Simulation summary

At the r²SCAN+D3(BJ)-ATM level, Ca2ThTe3S in No. 38 shows an E_form of -1.86 eV/atom.
According to HSE, InGaCdO4 in Imma (remark: doubtful: it includes the strain energy of another functional's geometry) has an E_form of -1.62 eV/atom.
At the LDA level, NaRhS2 in No. 164 (remark: doubtful: it includes the strain energy of another functional's geometry) shows an E_form of -0.91 eV/atom.
At the r²SCAN+rVV10 level, Cu3Sn2Pb in No. 155 shows an E_form of 0.05 eV/atom.
At the r²SCAN level, GaAl3PAs3 in P3m1 shows an E_form of -0.60 eV/atom.
According to GGA-PBEsol, ordered In0.5Al0.5As0.25Sb0.75 in No. 160 has an E_form of -0.13 eV/atom.
At the r²SCAN level, Sr2Al3Ge in P-6m2 shows an E_form of -0.41 eV/atom.
At the PET-OMat-S (machine-learned potential) level, ordered Mg0.5Zn0.5BeSe0.5S1.5 in No. 8 shows an E_form of -0.98 eV/atom.
According to GGA-PBEsol, Hf2SnSSe5 in No. 156 (remark: doubtful: it includes the strain energy of another functional's geometry) has an E_form of -1.04 eV/atom.
At the HSE level, Ag2CdGeTe4 in No. 82 shows an E_form of -0.27 eV/atom.
At the rSCAN level, WSi3C4 in No. 38 (remark: doubtful: it includes the strain energy of another functional's geometry) shows an E_form of 0.12 eV/atom.
According to LDA, PtPdAgAl in No. 99 has an E_form of -0.63 eV/atom.
According to r²SCAN, CsRbHOCl in No. 1 has an E_form of -1.72 eV/atom.
According to r²SCAN+rVV10, La4O in No. 221 has an E_form of -1.26 eV/atom.
According to vdW-DF-cx, TiSn2Se6 in No. 12 has an E_form of -0.58 eV/atom.
At the LDA level, ordered Ta2CSeTe0.5S0.5 in No. 8 (remark: doubtful: it includes the strain energy of another functional's geometry) shows an E_form of -0.82 eV/atom.
At the RPA@r²SCAN level, Sc4RuCo in No. 97 shows an E_form of -0.29 eV/atom.
According to WC, Ba5MgS6 in No. 12 (remark: doubtful: it includes the strain energy of another functional's geometry) has an E_form of -1.93 eV/atom.
According to HSE, IrAl2 in Immm (remark: doubtful: it includes the strain energy of another functional's geometry) has an E_form of -0.93 eV/atom.
According to r²SCAN, VRh7 in No. 225 has an E_form of -0.20 eV/atom.
According to GGA-PBEsol, ordered Cd0.25Zn0.75S0.5Se0.5 in No. 38 has an E_form of -0.68 eV/atom.
According to optB88-vdW, In2Al3As3Bi2 in No. 160 (remark: doubtful: it includes the strain energy of another functional's geometry) has an E_form of -0.18 eV/atom.
At the r²SCAN level, PbGa2S2Se2 in No. 66 shows an E_form of -0.76 eV/atom.
According to AM05, SrIrZn in No. 187 has an E_form of -0.09 eV/atom.